Simulation summary

Formula; System; Method; Remark; Result
low-cristobalite SiO₂(101) carrying 4.9 single (Q³) SiOH groups per 100 Å²; "reaction O-GaMe2* + tBuOH → O-GaMe(OtBu)* + CH4 (co-reactant's ligand exchange; following O-H* + GaMe3 → O-GaMe2* + CH4; the grafted Ga is bonded to one O and one OH of the surface), lateral cell size 1.63 nm²"; HSE06-D3(BJ)//r2SCAN+rVV10 with a ωB97M-V cluster correction; r2SCAN+rVV10 missed its lab check on barriers; "activation barrier (from the adsorbed state) 1.37 eV; transition-state energy (relative to the separated reactants) 0.35 eV; reverse barrier (from the adsorbed products) 1.33 eV"
β-Si₃N₄(0001) with NH₂ at 6.0 × 10¹⁴ cm⁻² and NH at 6.0 × 10¹⁴ cm⁻²; reaction N-H* + SiHMe(OEt)2 → N-SiHMe(OEt)* + EtOH (first ligand exchange), lateral cell size 1.50 nm²; HSE06-D3(BJ)//r2SCAN+rVV10 with a CCSD(T) cluster correction; "r2SCAN+rVV10 missed its lab check on barriers; a higher saddle may lie on the way"; "activation barrier (from the adsorbed state) 1.42 eV; transition-state energy (relative to the separated reactants) 0.68 eV; reverse barrier (from the adsorbed products) 0.85 eV; overall barrier (largest rise from any state to a later one, desorption included) 1.42 eV"
otherwise bare Ge(001)-(2×1); "reaction AsH2* → AsH* + H* (decomposition of an adsorbed fragment; the group's H moves to a surface Ge atom that is bonded to its site, and its As atom bonds to a surface Ge atom that is bonded to its site) at neighbouring atoms of two dimers in one row (Ge-AsH2 and Ge-H), lateral cell area of 2.56 nm²"; r2SCAN+rVV10; this method missed its lab check on barriers; "activation barrier 0.53 eV; reverse barrier 0.74 eV"
(100) silicon with a 2×1 dimer reconstruction and every dimer atom singly Cl-terminated; "etch step (*Si)2(*SiCl)CCl → the surface without it + CCl2(g) (CCl2 leaving, with its neighbour's Cl; C in place of the reacting Si atom), 1.18 nm² slab model"; RPBE//r2SCAN+rVV10; "r2SCAN+rVV10 missed its lab check on barriers; a spin crossing wasn't calculated; for the first to leave a perfect terrace; the products lie above the transition state; the saddle covers only part of the step"; activation barrier 4.59 eV